Task: estimate the HSE06 on r2SCAN geometries result for a Ga atom (neighbours O at 1.82, 1.82, 1.84 and 1.92 Å; nearest metal In at 3.01 Å; 5.07 Å from the defect) at an O vacancy holding one H (charge 0; as H on metal; the missing O was bonded to 2 In and 2 Zn; nearest metals Zn at 1.9 Å, In at 2.0 Å, In at 2.5 Å, Zn at 2.8 Å and In at 3.5 Å) in melt-quenched amorphous InGaZnO$_{4}$ (quench rate 270 K/ps) (remark: not checked against measurements; a learned potential made the glass; this method's Ga and In couplings were 30 to 70% too small in two measured radicals; the isotropic part lacks core polarization; this form is never the stable one in HSE06).
Answer: isotropic ⁶⁹Ga hyperfine coupling 25.3 MHz, principal ⁶⁹Ga hyperfine value (smallest in size) 23.7 MHz, principal ⁶⁹Ga hyperfine value (middle in size) 24.2 MHz and principal ⁶⁹Ga hyperfine value (largest in size) 27.9 MHz

Task: estimate the LAK on r2SCAN geometries result for a Ga atom (neighbours O at 1.83, 1.85, 1.92 and 1.97 Å; nearest metal Ga at 2.85 Å; 4.82 Å from the defect) at an O vacancy holding one H (charge 0; as H on metal; the missing O was bonded to 3 Ga; nearest metals Ga at 1.9 Å, Ga at 2.0 Å, Ga at 2.4 Å, Ga at 3.4 Å and Ga at 3.6 Å) in amorphous Ga2O3 (remark: not checked against measurements; a learned potential made the glass; it may ionize in a larger cell; the isotropic part lacks core polarization; this form is never the stable one in HSE06).
Answer: isotropic ⁶⁹Ga hyperfine coupling 377 MHz, principal ⁶⁹Ga hyperfine value (smallest in size) 372 MHz, principal ⁶⁹Ga hyperfine value (middle in size) 373 MHz and principal ⁶⁹Ga hyperfine value (largest in size) 386 MHz

Task: estimate the LAK on r2SCAN geometries result for a Ga atom (neighbours O at 1.86, 1.92, 1.92, 2.04 and 2.13 Å; nearest metal Zn at 3.02 Å; 4.85 Å from the defect) at an O vacancy (charge +1; the missing O was bonded to 3 Ga; nearest metals Ga at 1.6 Å, Ga at 2.7 Å, Ga at 2.8 Å, Ga at 3.1 Å and Ga at 3.4 Å) in amorphous Ga-Zn oxide (Ga:Zn = 5:1) (remark: not checked against measurements; a learned potential made the glass; the isotropic part lacks core polarization; this form is never the stable one in HSE06).
Answer: isotropic ⁶⁹Ga hyperfine coupling 60.1 MHz, principal ⁶⁹Ga hyperfine value (smallest in size) 57.9 MHz, principal ⁶⁹Ga hyperfine value (middle in size) 58.2 MHz and principal ⁶⁹Ga hyperfine value (largest in size) 64.1 MHz